Calculated properties

crystal  symmetry  case  method  remark  result
ZrAu2Zn  Fm-3m  -  SOGGA  -  DOS within ~0.2 eV of E_F 0.394 states/eV per atom; ⟨v_F⟩ 6.849 10⁵ m/s; Drude plasma energy ħω_p averaged over directions 5.467 eV; mean ρ_0 × λ over crystal directions 12.16 10⁻¹⁶ Ω m²
Y2In2GaN5  R-3m  -2.25% (10-10) biaxial strain, out-of-plane dimension fixed  CHGNet 0.3.0 (machine-learned potential)  without LO-TO splitting  highest Γ-point phonon frequency 563 cm^-1
Sc4PdNi2Cu  R-3m  -  HSE06  -  calculated band gap E_g 0.00 eV
In3AlP3Sb  R3m  -  r2SCAN  -  formation energy per atom -0.36 eV per atom
Pb2Sn2SeSTe2  Pm  -  DD-RSH-CAM+SOC  doubtful: the gap is so narrow that the bands may be crossed or inverted  calculated band gap E_g 0.10 eV
Tl3TeBr  C2/m  -  r²SCAN+rVV10  -  average Br-site bond length (5 nearest neighbors) 3.352 angstrom
Sc2SbTe  R3m  -  PBEsol  -  atomic volume 24.7 Å^3/atom
CuSnBi  F-43m  -  r2SCAN  -  bulk modulus K 67 GPa
Zr2MoAu  Fm-3m  lattice parameters set to Ti2MoAu values  MACE-MPA-0 (machine-learned potential)  without LO-TO splitting  highest Γ-point phonon frequency 251 cm^-1
PdCuZnAl  F-43m  -  PET-OMat-S (machine-learned potential)  without LO-TO splitting  highest Γ-point phonon frequency 252 cm^-1
Nb3Zn  Pm-3m  -  LDA  doubtful  ⟨v_F⟩ 3.751 10⁵ m/s
AuGaSTe  Cc  -  OFR2  -  effective mass of electrons 0.30 m_e
Zr3CoPtNiAl3  P-6  -  r2SCAN  -  formation energy per atom -0.80 eV per atom
BaMgSe2  Pmmn  -  PET-MAD-S 1.6 (machine-learned potential)  -  formation energy per atom -1.93 eV per atom
VRuCoSi3  R3m  biaxially strained by +2% in the (0001) plane  r2SCAN  doubtful: two programs disagree under PBEsol  length of lattice vector c 19.47 angstrom; theoretical density 5.726 g/cm3; average distance from each atom to its closest neighbor 2.342 angstrom; shortest Si–X distance (X in the first shell) 2.258 angstrom; maximum first-shell Si–neighbour separation r_max 2.780 angstrom; lattice strain perpendicular to the (0001) planes -1.806 %
YTlSe2  P63/mmc  -  PET-OMat-S (machine-learned potential)  -  C44 18.68 GPa; ν_VRH 0.274; longitudinal sound velocity v_l (polycrystalline) 3.208 km s⁻¹; S-wave velocity of the polycrystalline material 1.790 km s⁻¹; θ_D from the mean sound velocity 192.0 K
Al2SSe2  Cc  biaxially strained by +2% in the (010) plane  r2SCAN  -  atomic volume 25.1 Å^3/atom
In4AlP4Sb  Imm2  -  r2SCAN  -  formation energy per atom -0.37 eV per atom
Y2TeH4  R-3m  -  PBEsol  -  theoretical density 5.530 g/cm3; average distance from each atom to its closest neighbor 2.326 angstrom; a-axis length 3.796 angstrom; length of lattice vector c 22.34 angstrom; average Y-site bond length (7 nearest neighbors) 2.273 angstrom
Cs2Li2MgZnS4  C222  -  HSE06  -  highest zone-center phonon frequency of the computed cell 447.4 cm^-1; excess enthalpy over a mechanical mixture of I-4m2 CsLiMgS2 and I-4m2 CsLiZnS2 2.098 meV/atom
NbAs  I41md  +5.4% shear strain between [100] and [001]  LDA  -  E(ε) − E(0) 13.94 meV/atom; shear stress 5.269 GPa
MgSnN2  I-42d  -  PBEsol  -  θ_D from the mean sound velocity 470.1 K
NaGaSe2O8  C2/m  -  HSE12s  doubtful  hole conductivity effective mass (directional harmonic mean) 1.921 m_e
Nb3WCN2  Imm2  -  PET-MAD-S 1.6 (machine-learned potential)  without LO-TO splitting  highest Γ-point phonon frequency 712 cm^-1